## Ga2SeS in R3m, biaxially strained by +2% in the (0001) plane
rev-vdW-DF2 results
hole effective mass (harmonic mean over directions): 0.243 mₑ
energy difference ΔE with respect to the unstrained lattice: 6.148 meV/atom
mean in-plane stress σ∥ (positive = tensile): 2.141 GPa

## C6H16O14 in P-1, biaxially strained by -1% in the (001) plane
rVV10 results
hole effective mass (harmonic mean over directions): 1.855 mₑ

## C2H6Cl2STe in P2_1
PBEsol results
hole effective mass (harmonic mean over directions): 5.206 mₑ

## Na2BaMnP2O8 in P-3m1
HLE16 results
remark: doubtful
hole effective mass (harmonic mean over directions): 2.172 mₑ